gaseous Sb(vinyl)Cl2, name: dichloro(vinyl)antimony | binary-encounter-Bethe (BEB) theory on Hartree-Fock orbitals with an ωB97M-V threshold (remark: this method missed its lab check) | maximum total EI cross section 14.9 Å²
gaseous MoO2Cl2(AsH3), name: (arsine)dichlorodioxomolybdenum | binary-encounter-Bethe (BEB) theory on G0W0 levels//ωB97X-D3(BJ) (remark: not checked against measurements) | maximum total EI cross section 18.9 Å² | energy of the electron-impact ionisation cross-section maximum 74 eV